Calculated properties

compound; symmetry; case; functional; remark; result
Si2ON2; Cmc21; -; r²SCAN+rVV10; -; total magnetic moment per atom 0.0 μ_B/atom
tetragonal TiVCu; P4/nmm; -; r²SCAN; -; average volume per atom 14 Å³ per atom
cubic ordered RhGa0.5Al0.5; Fm-3m; -; r²SCAN; -; total magnetic moment per atom 0.0 μ_B/atom
(102) tetragonal Hf4RhCu surface; P4/mmm; -; r²SCAN+rVV10; -; workfunction 4.1 eV
rhombohedral Li24FeNb7O32; R3m; -; HSEsol; the magnetic order is undecided; "largest atom-resolved magnetic moment 2.44 μ_B; μ0M 0.06 T"
hexagonal Nb3VSe6; P6322; neutral missing Se atom; r²SCAN+rVV10; -; change in net magnetic moment per vacancy 0.03 μ_B
zinc-blende MgSe; F-43m; -; HSE; -; "HSE06 hole complexity factor 2.0; smallest principal hole effective mass (HSE06) 1.39 m₀; mh* in the heaviest direction (HSE06) 1.39 m₀; minimum same-k energy spacing between the topmost valence band and the next near the valence band maximum in HSE06 0.00 eV; assured Nv*K* for holes (HSE06) 2.0; assured DOS mass md* for holes from HSE06 2.20 m₀"
hexagonal InGaSe3; P61; -; an optimally tuned hybrid (PBE-based); -; "tuned SR EXX fraction 29.9 %; mean-square spread of the Wannier orbital chosen for optimal tuning 2.79 Å²"
tetragonal RbBaMn4As4; P4/mmm; -; r²SCAN; -; ΔHf -0.8 eV/atom
RuIn31Sb32; P-43m; -; r²SCAN+rVV10; -; bulk modulus K 47 GPa
monoclinic tetraarsenic tetrasulfide (As4S4); C2/c; (021) surface plane; r²SCAN+rVV10; -; surface energy σ 0.2 J m-2
(100) tetragonal BaIrGe3 surface; I4mm; -; the study of adsorption in HSE06+D4 (starting from r²SCAN's structures); -; "oxygen adsorption energy E_ads at the HSE06-D4 level -0.74 eV; carbon adsorption energy E_ads at the HSE06-D4 level 3.10 eV; E_ads(C) − E_ads(O) (HSE06+D4) 3.84 eV"
triclinic Ca8La8Mn7Fe8HfO48; P1; -; r²SCAN+U; -; total magnetic moment per atom 0.8 μ_B/atom
orthorhombic Ho3CoSi2; Pnma; -; r²SCAN; 4f moments left out; total magnetic moment per atom 0.0 μ_B/atom
Ca2AsI; R-3m; (10-14) surface; r²SCAN+rVV10; -; surface energy σ 0.5 J m-2
cubic magnesium chromite (MgCr2O4); Fd-3m; (331) surface plane; r²SCAN+U+rVV10; -; surface energy σ 2.5 J m-2
Sc6N5; C2/m; (10-1) surface; LDA; -; workfunction 3.0 eV
tetragonal SrLa5Te8; I-4; -; r²SCAN+rVV10; 69% if the elements aren't told apart; proportion of the equilibrium particle surface occupied by the dominant facet type 30 %
TbAlSi2O7; P21/c; -; r²SCAN+rVV10; -; "density ρ 5.00 g/cm^3; decomposition energy (negative if stable) -9 meV atom⁻¹"
(103) tetragonal ZrNi2B2 surface; I4/mmm; no spin; r²SCAN; -; workfunction 4.2 eV
orthorhombic ScFeB4; Pbam; -; r²SCAN; -; bulk modulus K 241 GPa
(110) orthorhombic NaSi2N3 surface; Cmc21; -; r²SCAN+rVV10; -; "semilocal electron affinity χ = E_vac − EC -0.38 eV; semi-local DFT ionization potential (IP) 4.54 eV"
Ag16ZnB15Se32; I-4; -; r²SCANh; -; calculated band gap 0.0 eV
(311) gallium antimonide-I surface; -; -; LDA; -; surface energy σ 0.7 J m-2
Zn2SiO4; Pbca; -; DD-RSH-CAM with spin-orbit coupling; -; calculated minimum direct energy gap less the fundamental gap with the dielectric-dependent range-separated hybrid DD-RSH-CAM 0.00 eV
rhombohedral Sr3Ir; R-3; -; r²SCAN+rVV10; -; total magnetic moment per atom 0.0 μ_B/atom
(100) cubic MgPd2In3 surface; Fd-3m; -; r²SCAN; -; surface energy σ 0.7 J m-2
tetragonal Ba3In2O6; I4/mmm; -; r²SCAN; -; surface oxygen vacancy formation energy 3.96 eV
YPd2Si; Pnma; neutral Pd vacancy; r²SCAN; -; change in net magnetic moment per vacancy 0.00 μ_B
Mg2PdGa3; Cm; -; r²SCAN; -; bulk modulus K 78 GPa
(111) orthorhombic NiPdGe2 surface; Pmc21; no spin; r²SCAN; -; surface energy σ 1.3 J m-2
tetragonal PZT 50/50 (Pb2ZrTiO6); P4mm; Se interstitial; r²SCAN; -; "Se–host binding energy for a single guest atom -3.62 eV; excess volume of the cell with one added Se atom over the pristine cell 22.0 Å^3; ΔM_tot of the cell on adding one Se atom 0.00 μ_B"